First-principles data

| Compound | Space group | Case | Functional | ²⁷Al quadrupolar coupling constant [MHz] | net spin within the atom's Voronoi cell [electrons] |
|---|---|---|---|---|---|
| wurtzite AlN | #186 | complex formed by interstitial H and a Mg-for-Al substitution, charge +1, spin 1/2, about Cs symmetry, nucleus: Al with 4 N at 1.87 to 1.91 Å, 1.91 Å from the atom with the most spin | PBEsol on HSE06 geometries | 3.39 | 0.003 |